DFT results

* trigonal BaSn₂SrZn₂ (P3̄m1), neutral Zn_Sn, 24-atom supercell, referenced to the pure elements: r2SCAN+SOC energy of formation 1.51 eV
* orthorhombic GeSi₂Sn (Ama2), neutral V_Sn, periodic cell with 32 atoms: vdW-DF3-opt2 theoretical occupied-unoccupied gap 0.000 eV
* tetragonal Al₁₀Co₂NiTi (I4/mmm): LDA (remark: doubtful: it includes the strain energy of another functional's geometry) mixing energy relative to TiCoAl₅ and NiCoAl₅ in the P4/mmm structure 28.32 meV atom⁻¹
* orthorhombic CaMnSe₃Sr (Cmcm), Cl_Se (6-fold site), 1 out of 18: PBEsol (remark: not the ground state) substitution energy E_sub 0.28 eV
* monoclinic GeO₃Ta (C2): r2SCAN average distance between Ge and its 2 nearest neighbours 2.127 Å
* Y2Si2O7 (P21/m), H substituting for O (site 5 of 5), 1 in 28: PBEsol total spin magnetic moment of the cell 1 μ_B, largest single-site spin moment (m_max) 0.093 μ_B
* cubic GaIrTiZn (F4̄3m), (110) face, slab thickness = 10.8 Å: PBEsol surface energy 1.71 J m⁻²
* monoclinic Ca₃Ga₂Pt₄ (C2/m), (010) face, slab thickness = 8.5 Å: TM (remark: doubtful: it includes the strain energy of another functional's geometry) surface energy 1.32 J m⁻²